DFT results

Calculations on an H atom (neighbours Ga at 1.64 Å (which has 4 O), Zn at 2.02 Å (3 O); nearest O at 2.68 and 2.77 Å) at an O vacancy holding one H (charge 0; as H on metal; the missing O was bonded to 2 Ga and 1 Zn; nearest metals Ga at 1.7 Å, Zn at 2.0 Å, Ga at 2.8 Å, Ga at 3.3 Å and Ga at 3.3 Å) in a-In–Ga–Zn–O with cation ratio In:Ga:Zn = 1:3:2 with r²SCAN (remark: not checked against measurements; a learned potential made the glass; it may ionize in a larger cell; this form is never the stable one in HSE06) yield an isotropic part of the ¹H hyperfine tensor of 7.5 MHz, a principal hyperfine parameter Aii of ¹H (smallest in magnitude) of 6.6 MHz, a principal hyperfine parameter Aii of ¹H (second largest in magnitude) of 6.9 MHz and a ¹H hyperfine interaction along the principal axis of strongest coupling of 9.2 MHz.
Calculations on gaseous MnOBr⁻ (sextet, anion of: bromooxomanganese) with ωB97X-D3(BJ) yield a Hirshfeld charge on Mn of 0.14 e, a Hirshfeld charge on O of -0.67 e, a Hirshfeld charge on Br of -0.47 e, a spin population (Hirshfeld) of the manganese atom of 4.65, a spin population (Hirshfeld) of the oxygen atom of 0.25 and a spin population (Hirshfeld) of the bromine atom of 0.10.
Calculations on oxygen loss from adsorbed MoO2Cl2 (MoO2Cl2* → MoOCl2* + O*) on the Mo/Si-terminated (110) slab of tetragonal MoSi2 with RPBE//rev-vdW-DF2 (remark: this method puts whole depositions too far uphill) yield a surface reaction energy ΔE, each adsorbate in its own cell of -0.09 eV.
With r2SCAN+rVV10, we obtain for a Ru atom (in C8H10O2Ru; bonded to 6 C, and to W of the surface) of the adsorbed product of the step Ru(dmbd)(CO)3 → Ru(dmbd)(CO)2* + CO* (dmbd = 2,3-dimethylbutadiene) on pristine W(110) (surface coverage 0.88 nm⁻²) (remark: the product may have lower forms) a smallest bond length d(Ru–C) of 1.95 Å, a longest Ru–C bond length of 2.23 Å, a Ru–W bond length to the surface of 3.05 Å and a vertical position with respect to the top non-H surface atom prior to adsorption of 2.3 Å.